* ordered Ta0.5Nb0.5N in Pmm2, #25, under 6 GPa: MACE-MPA-0 (machine-learned potential) volume 10.8 Å³ per atom
* BeHg2Te5Zn2 in R3m, #160: PET-OMAD-S (machine-learned potential) volume 29.4 Å³ per atom
* C2GeTi3 in P6_3/mmc, #194, ε_biax = -1.2% in the (0001) plane: DFT (PBE) volume 12.2 Å³ per atom
* Cu2InAlO4 in P-3m1, +1.6% biaxial strain in the (0001) plane: SevenNet-0+D3(BJ) (machine-learned potential) volume 12.1 Å³ per atom